First-principles data

With DFT-LDA, we obtain for MgMn6Sn3Ge3 (P-6m2) (remark: doubtful: it includes the strain energy of another functional's geometry) an energy relative to the composition-weighted average of MgMn$_{6}$Sn$_{6}$ and MgMn$_{6}$Ge$_{6}$ in their P6/mmm forms of 29.79 meV/atom.